| formula | case | method | remark | ¹⁷O isotropic hyperfine coupling constant [MHz] | anisotropic part b of the ¹⁷O hyperfine interaction (A∥ = a_iso + 2b) [MHz] | e²qQ/h for ¹⁷O [MHz] | N↑ − N↓ in the atom's Voronoi cell [electrons] |
|---|---|---|---|---|---|---|---|
| ferroelectric orthorhombic HfO2 | complex formed by fluorine incorporated on the oxygen sublattice and yttrium incorporated on the hafnium sublattice, charge +1, spin 1/2, on the O site with 3 Hf at a mean 2.10 Å, about C1 symmetry, nucleus: O with 2 Hf at 2.12 to 2.17 Å, 1 Y at 2.36 Å and 1 O at 2.39 Å, with the most spin | PBEsol on HSE06 geometries | the electron may be partly the host's own | -23.9 | -70.2 | -6.96 | 0.464 |
| baddeleyite (ZrO2) | complex formed by germanium incorporated on the zirconium sublattice and an oxygen vacancy, charge +1, spin 1/2, on the O site with 3 Zr at a mean 2.09 Å, about C1 symmetry, nucleus: O with 1 Ge at 2.09 Å and 3 Zr at 2.15 to 2.29 Å, 2.09 Å from the atom with the most spin | DD-PBE0 on HSE06 geometries | this charge is never the stable one | -74.3 | -15.8 | -2.77 | 0.103 |
| corundum (Al2O3) | complex formed by lanthanum incorporated on the aluminum sublattice and hydrogen in an interstitial position, charge 0, spin 1/2, about C1 symmetry, nucleus: O with 4 Al at 1.88 to 2.02 Å and 1 H at 2.00 Å, 2.0 Å from the atom with the most spin | PBEsol on HSE06 geometries | this charge is never the stable one | -44.0 | -10.3 | 1.96 | 0.060 |